Crystal & Symmetry & Functional & Remark & ΔH_mix relative to Na₅AgAs₂ (R3̄m) and Na₅CuAs₂ (R3̄m) [meV/atom] \\
\hline
Na₁₀CuAgAs₄ & No. 10 & HSE06 & doubtful: it includes the strain energy of another functional's geometry & 1.421 \\